Relaxed structures from a DFT study of these cases:
- a regular Si-Si bond with added 2 F near the interface of SiO2 on relaxed Si0.5Ge0.5(001)
- a regular Si-Si bond near the interface of SiO2 on relaxed Si0.5Ge0.5(001)

They can include metastable forms and reference structures, such as a clean host or a free molecule. Learned potentials proposed many of the starting structures, and made any amorphous part.

A periodic cell (F2Ge47H4O72Si89), relaxed in r2SCAN:
214
Lattice="11.1006 0 0 0 11.1006 0 0.0499 0.6202 30.3851" pbc="T T T"
O 10.354 5.564 0.074
O 3.386 0.161 0.31
O 10.869 0.448 0.334
Si 6.434 6.072 0.289
Ge 1.635 7.325 0.395
Ge 6.616 1.158 0.545
Si 4.601 4.569 0.542
Si 0.855 1.584 0.811
Si 9.436 4.466 0.84
Si 9.892 10.308 0.807
O 4.986 9.493 0.939
F 7.235 8.361 1.306
Si 2.629 0.43 1.785
Si 2.877 5.753 1.76
Ge 5.583 2.911 1.93
Ge 0.082 8.585 1.88
Si 8.223 0.226 2.086
Ge 10.914 3.161 2.134
Si 7.99 5.75 2.099
Si 5.85 8.755 2.086
Ge 4.3 7.17 3.174
Ge 9.607 7.215 3.235
Si 1.524 9.924 3.238
Ge 4.059 1.635 3.31
Si 1.447 4.485 3.28
Ge 9.593 1.644 3.466
Si 6.901 4.247 3.477
Si 6.982 10.064 3.608
Si 2.885 8.573 4.628
Ge 0.041 0.163 4.669
Si 2.747 3.076 4.701
Ge 5.506 5.711 4.744
Ge 11.072 5.814 4.656
Ge 5.459 0.294 4.822
Si 8.367 8.584 4.789
Si 8.305 3.02 4.886
Ge 1.441 7.204 6.041
Ge 1.415 1.615 6.082
Si 4.093 4.394 6.146
Si 9.723 4.422 6.132
Ge 6.979 7.131 6.111
Si 4.127 9.92 6.131
Si 9.743 9.937 6.135
Ge 6.926 1.634 6.226
Si 2.762 0.187 7.498
Si 8.339 0.178 7.511
Ge 0.017 3.023 7.498
Si 8.339 5.744 7.521
Si 2.73 5.761 7.489
Ge 0.053 8.587 7.515
Ge 5.566 8.57 7.497
Ge 5.523 3.066 7.569
Ge 4.126 1.591 8.909
Ge 9.703 1.596 8.89
Si 1.415 4.379 8.896
Si 6.982 4.394 8.93
Ge 4.131 7.151 8.871
Ge 9.706 7.156 8.894
Si 1.437 9.94 8.928
Si 6.98 9.923 8.893
Si 2.78 3.022 10.281
Si 8.35 2.999 10.282
Ge 5.542 5.748 10.284
Ge 11.093 5.709 10.289
Si 2.799 8.553 10.292
Si 8.322 8.561 10.271
Ge 0.018 11.294 10.311
Ge 5.577 11.287 10.292
Si 9.679 9.908 11.647
Ge 1.446 1.629 11.703
Ge 7.004 1.609 11.7
Si 9.695 4.336 11.69
Si 4.144 4.369 11.67
Ge 1.436 7.102 11.668
Ge 6.96 7.152 11.676
Si 4.175 9.908 11.667
Si 8.306 5.696 13.03
Ge 11.068 8.507 12.993
Si 2.845 11.291 13.033
Ge 0.029 3.03 13.124
Ge 5.595 3.073 13.066
Si 2.771 5.668 13.09
Ge 5.539 8.537 13.095
Si 8.364 11.263 13.07
Si 1.395 9.904 14.271
Ge 4.26 1.598 14.434
Ge 9.709 7.017 14.409
Si 7.028 9.858 14.43
Ge 9.708 1.594 14.482
Si 6.941 4.466 14.52
Ge 4.084 7.103 14.478
Si 1.457 4.335 14.578
Si 2.627 8.534 15.726
Si 8.323 3.048 15.815
Si 8.384 8.462 15.776
Ge 0.084 11.229 15.78
Ge 5.714 11.252 15.822
Si 2.826 2.875 15.912
Ge 0.048 5.751 15.967
Ge 5.519 5.846 15.982
Si 10.194 9.408 16.944
Ge 3.751 10.26 16.875
Si 2.01 0.851 16.99
Si 0.836 7.761 17.083
Si 7.146 1.559 17.162
Ge 9.823 4.165 17.342
Si 4.232 4.256 17.265
Si 6.974 7.305 17.296
H 10.826 3.093 17.795
O 8.384 0.919 18.072
O 7.643 6.184 18.264
O 6.414 8.458 18.337
H 3.949 9.869 18.334
Si 5.506 2.616 18.421
O 3.289 5.054 18.395
O 9.797 9.82 18.494
O 1.828 0.736 18.651
O 1.053 7.654 18.731
O 4.325 1.55 18.84
Si 8.81 5.443 19.103
Si 8.932 10.992 19.196
O 0.887 5.189 19.541
Si 2.89 1.534 19.584
Si 2.364 4.566 19.638
O 9.842 6.591 19.635
O 2.221 2.986 19.663
O 6.211 3.063 19.811
Si 0.345 6.689 19.822
Si 6.587 9.09 19.82
O 7.61 10.335 19.868
O 9.896 0.638 20.282
O 8.126 4.736 20.406
O 5.137 9.604 20.356
Si 6.684 4.16 20.882
O 5.569 5.329 20.897
O 7.113 7.971 20.889
O 3.16 0.987 21.066
O 2.974 4.983 21.066
O 3.938 7.379 21.082
O 0.716 7.17 21.314
Si 4.212 5.865 21.57
Si 4.345 8.863 21.568
Si 10.432 11.351 21.769
O 3.018 9.657 21.999
O 9.911 9.84 21.987
O 0.927 11.346 22.073
Si 2.53 11.186 22.24
O 6.764 3.405 22.298
Si 6.867 7.934 22.495
O 9.747 1.235 22.836
O 5.437 8.678 22.779
Si 0.566 6.882 22.893
O 6.86 6.412 23.026
O 11.003 5.439 23.182
O 4.239 5.755 23.183
O 8.034 8.65 23.315
Si 9.571 9.081 23.364
O 1.986 6.989 23.644
O 10.658 7.93 23.572
O 3.127 0.504 23.682
Si 6.502 2.99 23.838
O 5.112 2.203 24.06
O 9.686 3.47 24.082
Si 9.236 1.948 24.182
O 7.628 1.919 24.276
Si 3.213 6.221 24.349
Si 10.097 4.963 24.433
Si 7.176 5.88 24.53
O 9.669 10.034 24.629
O 6.591 4.374 24.695
O 8.781 5.869 24.667
Si 4.006 1.282 24.802
O 2.734 4.899 25.13
O 3.932 7.238 25.371
O 9.83 1.299 25.542
O 2.979 2.302 25.519
O 6.537 6.919 25.604
O 10.955 5.009 25.797
Si 10.181 10.861 25.879
O 4.654 11.4 25.943
O 0.68 10.698 26.078
Si 3.117 3.755 26.191
Si 5.189 7.414 26.379
O 4.605 3.959 26.783
O 5.209 8.964 26.871
O 9.454 10.291 27.211
Si 4.474 10.377 27.217
Si 10.618 4.905 27.366
O 2.88 10.147 27.396
O 2.166 3.838 27.473
Si 1.454 10.869 27.495
O 9.055 5.263 27.604
O 5.021 6.42 27.651
O 1.528 1.331 27.846
O 10.835 3.39 27.93
Si 5.149 4.839 28.018
O 0.46 5.983 28.133
O 6.678 4.324 28.207
Si 1.218 2.836 28.296
Si 10.098 9.705 28.576
O 0.566 10.148 28.638
O 10.129 8.096 28.67
O 4.992 10.957 28.667
Si 7.99 5.057 28.789
Si 0.079 7.023 29.321
O 4.32 4.606 29.399
O 7.466 6.476 29.372
H 7.381 2.266 29.686
O 9.282 10.34 29.811
O 1.485 2.97 29.873
O 8.687 4.259 30.032
F 5.651 7.971 30.176
H 2.694 8.955 30.24
Si 4.927 11.348 30.267

A periodic cell (F2Ge47H4O72Si89, charge +2), relaxed in HSE06:
214
Lattice="11.1006 0 0 0 11.1006 0 0.0499 0.6202 30.3851" pbc="T T T"
O 10.35 5.531 0.047
F 7.192 8.105 0.115
O 10.925 0.446 0.312
Ge 1.567 7.321 0.343
F 5.519 6.12 0.417
Si 7.164 6.551 0.351
O 3.42 11.08 0.412
Ge 6.582 1.101 0.481
Si 4.289 4.533 0.656
Si 9.924 10.321 0.738
Si 0.919 1.548 0.818
O 5.03 9.226 0.797
Si 9.504 4.434 0.88
Si 2.652 0.383 1.839
Ge 5.617 2.933 1.848
Si 2.644 5.767 1.842
Ge 0.098 8.622 1.855
Si 8.217 0.198 1.997
Ge 10.927 3.081 2.156
Si 8.199 5.777 2.253
Si 5.459 8.699 2.255
Ge 4.079 1.665 3.288
Ge 4.063 7.089 3.311
Ge 9.736 7.277 3.326
Si 1.493 9.93 3.281
Si 6.863 4.291 3.439
Si 1.373 4.419 3.369
Ge 9.537 1.6 3.458
Si 7.012 9.937 3.455
Ge 5.473 0.227 4.735
Ge 11.096 0.154 4.69
Si 2.747 3.046 4.73
Ge 11.072 5.793 4.745
Si 2.766 8.588 4.741
Ge 5.467 5.699 4.776
Si 8.356 8.56 4.805
Si 8.258 3.018 4.852
Ge 1.391 1.594 6.094
Si 9.672 4.398 6.143
Ge 6.955 7.123 6.123
Ge 1.4 7.175 6.145
Si 4.119 9.923 6.13
Ge 6.913 1.589 6.189
Si 4.068 4.365 6.177
Si 9.706 9.932 6.157
Si 2.746 0.178 7.507
Si 8.322 0.175 7.523
Ge 11.091 3.012 7.503
Si 2.728 5.739 7.536
Si 8.306 5.721 7.533
Ge 5.545 8.569 7.506
Ge 5.501 3.013 7.563
Ge 11.094 8.575 7.562
Ge 4.099 1.572 8.929
Ge 9.688 1.585 8.903
Si 1.39 4.362 8.912
Si 6.959 4.36 8.927
Ge 4.123 7.143 8.894
Ge 9.662 7.133 8.924
Si 1.42 9.926 8.934
Si 6.961 9.92 8.901
Si 2.755 3.01 10.293
Si 8.333 2.988 10.287
Ge 5.532 5.727 10.29
Ge 11.073 5.695 10.305
Si 2.778 8.543 10.301
Si 8.289 8.554 10.285
Ge 5.558 11.274 10.306
Ge 11.108 11.285 10.32
Si 9.662 9.896 11.648
Ge 1.43 1.617 11.719
Ge 6.988 1.601 11.706
Si 9.675 4.322 11.696
Si 4.124 4.358 11.673
Ge 1.419 7.093 11.679
Ge 6.939 7.138 11.69
Si 4.153 9.894 11.674
Si 8.294 5.684 13.031
Ge 11.049 8.499 12.999
Si 2.832 11.279 13.039
Ge 11.11 3.021 13.13
Ge 5.579 3.066 13.068
Si 2.759 5.659 13.093
Ge 5.514 8.524 13.103
Si 8.353 11.254 13.067
Si 1.384 9.895 14.273
Ge 4.245 1.588 14.435
Ge 9.693 7.005 14.411
Si 7.015 9.853 14.421
Ge 9.691 1.582 14.485
Si 6.93 4.459 14.518
Ge 4.065 7.092 14.49
Si 1.443 4.329 14.575
Si 2.608 8.529 15.729
Si 8.313 3.044 15.81
Si 8.367 8.458 15.763
Ge 0.076 11.223 15.774
Ge 5.706 11.25 15.816
Si 2.811 2.87 15.899
Ge 0.036 5.743 15.962
Ge 5.517 5.838 15.981
Si 10.181 9.398 16.926
Ge 3.742 10.257 16.868
Si 2.005 0.852 16.982
Si 0.819 7.753 17.086
Si 7.139 1.559 17.16
Si 4.225 4.241 17.246
Ge 9.829 4.146 17.332
Si 6.972 7.304 17.296
H 10.832 3.067 17.766
O 8.377 0.915 18.053
O 7.678 6.182 18.226
O 6.41 8.438 18.345
H 3.947 9.861 18.324
Si 5.487 2.606 18.41
O 3.301 5.051 18.373
O 9.769 9.808 18.464
O 1.821 0.749 18.637
O 1.03 7.642 18.728
O 4.32 1.523 18.805
Si 8.817 5.428 19.087
Si 8.921 10.984 19.174
O 0.905 5.175 19.516
Si 2.895 1.53 19.569
Si 2.386 4.568 19.622
O 9.849 6.553 19.648
O 2.255 2.99 19.65
O 6.139 3.094 19.805
Si 0.35 6.662 19.823
Si 6.582 9.091 19.82
O 7.598 10.339 19.845
O 9.901 0.616 20.25
O 8.11 4.711 20.364
O 5.133 9.602 20.356
Si 6.667 4.17 20.864
O 5.587 5.366 20.931
O 7.121 7.995 20.902
O 2.996 4.999 21.043
O 3.167 0.992 21.051
O 3.933 7.403 21.124
O 0.732 7.112 21.322
Si 4.214 5.884 21.578
Si 4.353 8.888 21.588
Si 10.442 11.328 21.73
O 9.976 9.799 21.945
O 3.044 9.695 22.042
O 0.93 11.377 22.057
Si 2.529 11.22 22.238
O 6.774 3.411 22.274
Si 6.885 7.978 22.505
O 9.7 1.17 22.796
O 5.454 8.709 22.791
Si 0.579 6.854 22.902
O 6.899 6.46 23.05
O 11.082 5.395 23.242
O 4.217 5.755 23.192
O 8.043 8.723 23.313
Si 9.602 9.072 23.325
O 10.612 7.86 23.539
O 3.091 0.581 23.687
O 1.984 7.033 23.675
Si 6.507 3.005 23.805
O 5.107 2.243 24.03
O 9.661 3.439 23.96
Si 9.208 1.924 24.117
O 7.606 1.915 24.255
Si 10.107 4.89 24.417
Si 3.218 6.26 24.355
Si 7.214 5.877 24.524
O 9.791 10.018 24.585
O 6.6 4.382 24.675
O 8.816 5.822 24.688
Si 4.007 1.338 24.78
O 2.729 4.973 25.193
O 3.978 7.264 25.368
O 9.813 1.305 25.49
O 3.041 2.373 25.558
O 6.587 6.902 25.625
O 10.908 4.796 25.818
Si 10.224 10.887 25.822
O 4.658 11.452 25.924
O 0.723 10.798 26.062
Si 3.129 3.822 26.226
Si 5.247 7.468 26.339
O 5.291 9.024 26.8
O 4.587 4.099 26.879
O 9.504 10.285 27.15
Si 4.497 10.394 27.15
O 2.916 10.112 27.343
Si 10.593 4.757 27.38
O 2.171 3.838 27.512
Si 1.507 10.86 27.467
O 9.016 5.042 27.647
O 5.077 6.572 27.696
O 1.643 1.29 27.931
O 10.878 3.295 28.041
Si 5.108 5.01 28.082
O 0.382 5.924 28.09
Si 1.29 2.793 28.34
O 6.57 4.416 28.44
Si 10.14 9.694 28.501
O 10.113 8.085 28.645
O 0.616 10.086 28.579
O 4.984 10.922 28.649
Si 7.991 5.019 28.865
O 7.67 6.545 29.347
Si 11.14 6.981 29.256
O 4.212 4.902 29.462
H 7.312 2.169 29.584
O 9.349 10.359 29.74
O 1.603 2.947 29.92
O 8.612 4.258 30.168
H 2.735 8.848 30.227
Si 4.926 11.215 30.248

A periodic cell (F2Ge47H4O72Si89), relaxed in HSE06:
214
Lattice="11.1006 0 0 0 11.1006 0 0.0499 0.6202 30.3851" pbc="T T T"
O 10.401 5.531 0.089
O 11.038 0.411 0.391
O 5.299 9.147 0.429
Ge 6.647 1.124 0.506
Ge 1.626 7.306 0.478
O 3.549 10.983 0.457
F 5.349 5.743 0.575
Si 4.293 4.507 0.686
F 8.569 8.074 0.662
Si 1.041 1.515 0.847
Si 7.439 6.927 0.789
Si 9.967 10.329 0.755
Si 9.562 4.438 0.947
Si 5.822 8.323 1.756
Si 2.753 0.332 1.851
Ge 5.6 2.886 1.879
Si 2.67 5.691 1.926
Ge 0.11 8.607 1.917
Si 8.243 0.148 2.025
Ge 10.996 3.029 2.146
Si 8.342 5.634 2.434
Ge 4.188 7.139 3.181
Ge 4.147 1.588 3.335
Si 6.97 9.768 3.32
Si 1.544 9.913 3.299
Si 1.39 4.373 3.417
Ge 9.823 7.21 3.434
Ge 9.575 1.568 3.451
Si 6.889 4.199 3.488
Ge 0.033 0.134 4.693
Ge 5.557 0.098 4.685
Si 2.791 2.993 4.74
Ge 5.488 5.694 4.716
Si 2.863 8.529 4.677
Ge 0.045 5.743 4.832
Si 8.373 8.542 4.774
Si 8.292 2.948 4.882
Ge 1.427 1.559 6.107
Ge 6.989 7.082 6.094
Ge 1.505 7.151 6.141
Si 4.162 9.875 6.112
Si 9.731 9.898 6.14
Ge 6.946 1.49 6.172
Si 4.121 4.347 6.153
Si 9.698 4.35 6.169
Ge 0.028 2.974 7.516
Ge 5.551 2.967 7.52
Si 2.792 5.704 7.543
Si 8.326 5.691 7.529
Ge 0.045 8.539 7.525
Ge 5.586 8.524 7.49
Si 2.79 11.232 7.493
Si 8.361 11.226 7.534
Ge 4.134 1.549 8.904
Ge 9.718 1.551 8.907
Si 1.428 4.337 8.908
Si 6.983 4.32 8.912
Ge 4.172 7.114 8.899
Ge 9.7 7.109 8.898
Si 1.451 9.893 8.922
Si 6.991 9.877 8.898
Si 2.791 2.981 10.283
Si 8.362 2.963 10.281
Ge 5.568 5.69 10.288
Ge 11.101 5.673 10.289
Si 2.81 8.514 10.292
Si 8.327 8.521 10.277
Ge 5.586 11.249 10.287
Ge 0.04 11.251 10.314
Si 9.688 9.872 11.643
Ge 1.457 1.593 11.709
Ge 7.01 1.577 11.693
Si 4.148 4.336 11.668
Si 9.7 4.307 11.687
Ge 1.44 7.072 11.668
Ge 6.973 7.11 11.682
Si 4.178 9.878 11.663
Si 8.323 5.669 13.033
Ge 11.073 8.478 12.995
Si 2.854 11.258 13.034
Ge 0.033 3.004 13.118
Ge 5.603 3.045 13.058
Si 2.776 5.641 13.083
Ge 5.542 8.508 13.089
Si 8.373 11.235 13.057
Si 1.4 9.878 14.27
Ge 4.261 1.577 14.424
Ge 9.712 7 14.418
Si 7.032 9.844 14.416
Ge 9.707 1.571 14.473
Si 6.947 4.446 14.507
Ge 4.077 7.086 14.473
Si 1.456 4.32 14.568
Si 2.621 8.516 15.731
Si 8.325 3.031 15.801
Si 8.384 8.459 15.77
Ge 0.09 11.212 15.766
Ge 5.716 11.241 15.809
Si 2.825 2.861 15.887
Ge 0.055 5.738 15.967
Ge 5.527 5.834 15.96
Si 10.195 9.402 16.942
Ge 3.751 10.252 16.862
Si 2.016 0.847 16.97
Si 0.831 7.751 17.1
Si 7.133 1.563 17.151
Si 4.225 4.249 17.227
Ge 9.833 4.141 17.322
Si 6.966 7.308 17.28
H 10.824 3.065 17.79
O 8.357 0.917 18.063
O 7.668 6.183 18.21
O 3.293 5.071 18.346
O 6.396 8.43 18.345
H 3.946 9.864 18.323
Si 5.485 2.626 18.4
O 9.789 9.836 18.48
O 1.829 0.753 18.63
O 1.041 7.648 18.75
O 4.33 1.533 18.81
Si 8.813 5.434 19.062
Si 8.911 10.995 19.182
O 0.895 5.177 19.504
Si 2.896 1.546 19.555
O 2.258 3.008 19.619
Si 2.384 4.586 19.596
O 9.841 6.568 19.616
O 6.127 3.133 19.797
Si 0.338 6.661 19.823
Si 6.561 9.088 19.817
O 7.595 10.322 19.846
O 9.859 0.668 20.261
O 5.113 9.62 20.341
O 8.103 4.744 20.351
Si 6.662 4.207 20.855
O 5.573 5.396 20.944
O 7.07 7.991 20.913
O 3.151 1.028 21.047
O 2.992 5.019 21.016
O 3.907 7.433 21.12
O 0.683 7.076 21.34
Si 4.191 5.913 21.579
Si 4.32 8.923 21.577
Si 10.409 11.393 21.744
O 9.925 9.867 21.94
O 3.012 9.737 22.024
O 0.903 11.416 22.038
Si 2.501 11.263 22.233
O 6.808 3.454 22.26
Si 6.829 8.004 22.518
O 9.712 1.263 22.816
O 5.411 8.763 22.786
Si 0.52 6.864 22.928
O 6.811 6.506 23.102
O 4.165 5.789 23.189
O 11.001 5.432 23.329
O 8 8.754 23.293
Si 9.553 9.118 23.309
O 10.569 7.913 23.518
O 3.05 0.64 23.676
O 1.931 7.046 23.678
Si 6.491 3.036 23.781
O 5.079 2.281 23.916
O 9.614 3.49 24.087
O 7.576 1.936 24.244
Si 9.184 1.963 24.163
Si 3.175 6.294 24.367
Si 10.028 4.958 24.527
Si 7.121 5.911 24.578
O 9.717 10.078 24.551
Si 4.015 1.393 24.74
O 6.545 4.398 24.669
O 8.722 5.885 24.727
O 2.724 5.001 25.206
O 3.914 7.341 25.342
O 9.767 1.313 25.525
O 3.1 2.424 25.573
O 6.474 6.896 25.695
Si 10.2 10.888 25.815
O 4.737 11.499 25.815
O 10.786 4.934 25.941
O 0.705 10.795 25.976
Si 3.141 3.869 26.268
Si 5.136 7.522 26.385
O 5.245 9.09 26.78
O 4.585 4.181 26.928
O 9.521 10.232 27.124
Si 4.525 10.511 27.098
O 2.932 10.311 27.254
Si 1.477 10.947 27.391
O 2.117 3.873 27.49
Si 10.529 4.968 27.526
O 4.859 6.669 27.738
O 1.415 1.39 27.806
O 9.006 5.41 27.869
O 0.457 6.069 28.137
O 10.81 3.494 28.168
Si 5.029 5.114 28.17
Si 1.204 2.88 28.351
O 6.564 4.749 28.494
Si 10.188 9.745 28.512
O 0.675 10.101 28.504
O 5.023 11.111 28.538
O 10.153 8.157 28.756
Si 7.922 5.386 29.073
Si 0.095 7.061 29.366
O 4.119 4.805 29.485
H 7.393 2.281 29.649
O 7.575 6.857 29.678
O 9.441 10.575 29.658
O 1.645 2.904 29.899
Si 5.043 11.227 30.179
O 8.523 4.438 30.259
H 2.791 8.845 30.368

A periodic cell (F2Ge47H4O72Si89, charge +1, net moment 1 μB), relaxed in HSE06:
214
Lattice="11.1006 0 0 0 11.1006 0 0.0499 0.6202 30.3851" pbc="T T T"
O 10.397 5.523 0.076
O 11.029 0.4 0.392
Ge 1.61 7.297 0.443
O 5.286 9.133 0.421
O 3.534 10.969 0.449
Ge 6.631 1.106 0.482
F 5.351 5.719 0.582
F 8.544 8.07 0.649
Si 4.28 4.495 0.666
Si 9.952 10.319 0.734
Si 1.024 1.513 0.834
Si 7.429 6.912 0.765
Si 9.549 4.43 0.916
Si 5.805 8.31 1.747
Si 2.743 0.319 1.839
Ge 5.585 2.867 1.861
Si 2.652 5.685 1.903
Ge 0.096 8.588 1.897
Si 8.226 0.14 2.01
Ge 10.97 3.023 2.146
Si 8.333 5.622 2.423
Ge 4.169 7.124 3.159
Ge 4.135 1.578 3.319
Si 6.959 9.756 3.302
Si 1.524 9.899 3.274
Ge 9.556 1.554 3.436
Si 1.377 4.366 3.394
Ge 9.81 7.198 3.414
Si 6.876 4.183 3.461
Ge 0.023 0.119 4.685
Si 2.777 2.982 4.729
Ge 5.475 5.687 4.701
Si 2.848 8.516 4.666
Ge 5.544 11.186 4.678
Ge 0.032 5.73 4.825
Si 8.357 8.532 4.767
Si 8.273 2.936 4.877
Ge 1.414 1.549 6.091
Si 4.11 4.337 6.132
Ge 1.49 7.142 6.125
Ge 6.974 7.069 6.079
Si 4.147 9.863 6.095
Si 9.718 9.887 6.126
Ge 6.929 1.476 6.159
Si 9.683 4.338 6.153
Ge 0.013 2.961 7.512
Ge 5.532 2.957 7.518
Si 2.782 5.694 7.537
Si 8.311 5.682 7.525
Ge 0.03 8.528 7.524
Ge 5.569 8.511 7.487
Si 2.778 11.222 7.489
Si 8.347 11.214 7.531
Ge 4.12 1.536 8.897
Ge 9.703 1.539 8.899
Si 1.416 4.325 8.895
Si 6.968 4.308 8.901
Ge 4.158 7.103 8.89
Ge 9.686 7.098 8.889
Si 1.439 9.882 8.911
Si 6.975 9.864 8.888
Si 2.776 2.969 10.283
Si 8.347 2.951 10.281
Ge 5.554 5.679 10.29
Ge 11.09 5.662 10.288
Si 2.794 8.503 10.293
Si 8.312 8.509 10.277
Ge 0.028 11.24 10.314
Ge 5.573 11.237 10.289
Si 9.675 9.861 11.637
Ge 1.442 1.581 11.705
Ge 6.995 1.566 11.69
Si 4.133 4.324 11.664
Si 9.687 4.295 11.68
Ge 1.427 7.059 11.664
Ge 6.959 7.1 11.679
Si 4.164 9.865 11.658
Si 8.311 5.657 13.031
Ge 11.058 8.466 12.996
Si 2.841 11.247 13.034
Ge 5.588 3.033 13.061
Ge 11.118 2.992 13.119
Si 2.763 5.628 13.085
Ge 5.526 8.495 13.091
Si 8.361 11.224 13.057
Si 1.387 9.867 14.266
Ge 4.246 1.563 14.424
Ge 9.698 6.986 14.416
Si 7.019 9.832 14.413
Ge 9.693 1.558 14.473
Si 6.935 4.435 14.505
Ge 4.063 7.073 14.472
Si 1.441 4.307 14.566
Si 2.608 8.505 15.728
Si 8.313 3.022 15.8
Si 8.369 8.446 15.766
Ge 0.077 11.198 15.763
Ge 5.703 11.229 15.808
Si 2.811 2.849 15.885
Ge 0.04 5.725 15.968
Ge 5.515 5.821 15.959
Si 10.18 9.389 16.938
Ge 3.739 10.24 16.86
Si 2.003 0.834 16.968
Si 7.12 1.552 17.149
Si 0.818 7.741 17.096
Si 4.211 4.237 17.225
Ge 9.821 4.128 17.326
Si 6.953 7.297 17.281
H 10.815 3.048 17.778
O 8.35 0.903 18.045
O 7.657 6.166 18.198
O 3.277 5.067 18.33
O 6.383 8.419 18.339
H 3.936 9.849 18.319
Si 5.471 2.613 18.401
O 9.771 9.822 18.472
O 1.816 0.74 18.623
O 1.029 7.64 18.741
O 4.317 1.518 18.802
Si 8.8 5.426 19.063
Si 8.896 10.984 19.175
O 0.88 5.168 19.488
Si 2.882 1.537 19.55
O 2.246 3 19.592
Si 2.369 4.578 19.584
O 9.829 6.562 19.605
O 6.116 3.125 19.79
Si 0.326 6.652 19.817
Si 6.545 9.082 19.813
O 7.575 10.319 19.831
O 9.846 0.658 20.248
O 8.089 4.735 20.348
O 5.095 9.611 20.33
Si 6.645 4.201 20.851
O 5.559 5.392 20.931
O 7.059 7.989 20.908
O 3.132 1.026 21.043
O 2.979 5.008 21.001
O 3.888 7.424 21.109
O 0.675 7.065 21.33
Si 4.175 5.905 21.568
Si 4.301 8.914 21.568
Si 10.39 11.379 21.733
O 9.908 9.851 21.922
O 2.992 9.729 22.011
O 0.883 11.408 22.03
Si 2.481 11.254 22.225
O 6.785 3.448 22.256
Si 6.813 8 22.514
O 9.681 1.244 22.801
O 5.392 8.755 22.777
Si 0.505 6.85 22.918
O 6.797 6.502 23.094
O 4.148 5.778 23.176
O 10.99 5.416 23.313
O 7.982 8.754 23.291
Si 9.538 9.106 23.294
O 10.545 7.893 23.501
O 3.031 0.628 23.669
O 1.913 7.037 23.673
Si 6.468 3.03 23.776
O 5.051 2.284 23.914
Si 9.156 1.952 24.145
O 9.587 3.477 24.059
O 7.548 1.924 24.235
Si 3.159 6.282 24.355
Si 10.01 4.94 24.504
O 9.726 10.066 24.534
Si 7.109 5.903 24.567
Si 3.993 1.384 24.73
O 6.529 4.391 24.665
O 8.711 5.875 24.717
O 2.707 4.988 25.194
O 3.901 7.327 25.331
O 9.743 1.307 25.509
O 3.072 2.405 25.572
O 6.466 6.886 25.69
Si 10.188 10.886 25.796
O 4.719 11.489 25.805
O 10.769 4.902 25.921
O 0.692 10.809 25.973
Si 3.121 3.856 26.253
Si 5.125 7.511 26.37
O 5.23 9.078 26.77
O 4.567 4.164 26.915
O 9.506 10.225 27.105
Si 4.508 10.498 27.08
O 2.917 10.3 27.253
Si 1.464 10.94 27.386
O 2.102 3.868 27.483
Si 10.513 4.949 27.501
O 4.847 6.659 27.727
O 1.408 1.378 27.829
O 8.991 5.395 27.851
Si 5.012 5.102 28.147
O 0.435 6.06 28.111
O 10.795 3.484 28.166
Si 1.191 2.875 28.343
O 6.543 4.731 28.485
Si 10.171 9.737 28.489
O 0.658 10.085 28.493
O 5.009 11.094 28.526
O 10.127 8.15 28.748
Si 7.904 5.37 29.046
Si 0.074 7.052 29.335
O 4.104 4.801 29.471
H 7.384 2.272 29.633
O 9.426 10.568 29.642
O 7.564 6.842 29.662
O 1.626 2.912 29.899
O 8.508 4.427 30.241
Si 5.026 11.209 30.159
H 2.777 8.844 30.354
